When a neutral Y-on-Sc antisite in YSc2N3 (P-3m1) (24-atom cell) is calculated with DFT (PBEsol), the mean outward relaxation of the nearest neighbours around the defect is 0.057 Å and the maximum host-atom displacement is 0.061 Å.
We ran PBE+D3(BJ) on Te_Se× (site 3 of 3) in ordered In₀.₅Ga₀.₅Se₀.₇₅Te₀.₂₅ (P3m1, No. 156) (supercell of 32 atoms) and found that its mean outward relaxation of the nearest neighbours around the defect is 0.077 Å and its maximum host-atom displacement is 0.077 Å.
When V_O× (next to 2 Zr) in ordered PbZr₀.₅Ti₀.₅O₃ (Pmm2, No. 25) (supercell of 30 atoms) is calculated with DFT (PBE), the mean outward relaxation of the nearest neighbours around the defect is 0.028 Å and the maximum host-atom displacement is 0.156 Å.
When Ga_In× in ordered In₀.₅GaAl₀.₅O₃ (R3, No. 146) (supercell of 40 atoms) is calculated with DFT (PBEsol), the mean outward relaxation of the nearest neighbours around the defect is -0.111 Å and the maximum host-atom displacement is 0.152 Å.
When V_Si× (site 1 of 3) in ordered Ge₀.₁₂₅Si₀.₈₇₅ (R3, No. 146) (supercell of 32 atoms) is calculated with DFT (PBEsol), the mean outward relaxation of the nearest neighbours around the defect is -0.413 Å and the maximum host-atom displacement is 1.211 Å.
We ran DFT (PBEsol) on Ta_Li× in ferroelectric TaLiO₃ (supercell of 40 atoms) and found that its mean outward relaxation of the nearest neighbours around the defect is 0.006 Å and its maximum host-atom displacement is 0.176 Å.
We ran DFT (PBE) on a neutral N vacancy (site 1 of 6) in InGaN2 (P3m1) (36-atom cell) and found that its mean outward relaxation of the nearest neighbours around the defect is 0.026 Å and its maximum host-atom displacement is 0.321 Å.
We ran rVV10 on V_Te× in WTaSe₃Te (P3m1, No. 156) (supercell of 24 atoms) and found that its mean outward relaxation of the nearest neighbours around the defect is -0.156 Å and its maximum host-atom displacement is 0.188 Å.
We ran r2SCAN+D3(BJ) on V_S× (site 5 of 7) in ordered WSe₀.₂₅S₁.₇₅ (Cm, No. 8) (supercell of 24 atoms) and found that its mean outward relaxation of the nearest neighbours around the defect is -0.046 Å and its maximum host-atom displacement is 0.056 Å.
When V_Ti× in epsilon-TiH₂ (I4/mmm, No. 139) (+1.6% biaxial strain in the (001) plane, 24-atom supercell) is calculated with DFT (PBEsol), the mean outward relaxation of the nearest neighbours around the defect is -0.010 Å and the maximum host-atom displacement is 0.023 Å.
When a neutral S vacancy (next to 4 Al) in CuInAl4S8 (R3m) (28-atom cell) is calculated with DFT (PBE), the mean outward relaxation of the nearest neighbours around the defect is 0.008 Å and the maximum host-atom displacement is 0.348 Å.
We ran DFT (PBEsol) on V_Ga× (site 2 of 3) in AlGa₃In₂P₆ (P3m1, No. 156) (supercell of 36 atoms) and found that its mean outward relaxation of the nearest neighbours around the defect is -0.082 Å and its maximum host-atom displacement is 0.203 Å.